Simulation summary

[r²SCAN+rVV10] dried amorphous SiO2, with strained, exposed Si and 1.4 free OH per nm², reaction O-H* + Si2Cl6 → O-Si(SiCl3)Cl2* + HCl (first ligand exchange; SiCl3 = trichlorosilyl), 1.45 nm² cell (remark: one patch of a glass that a learned potential made): highest occupied level of the slab (before the step, relative to vacuum) = -8.00 eV, lowest unoccupied level of the slab (before the step, relative to vacuum) = -2.22 eV, highest occupied level of the slab (after the step, with any gaseous product gone, relative to vacuum) = -7.85 eV, lowest unoccupied level of the slab (after the step, with any gaseous product gone, relative to vacuum) = -2.10 eV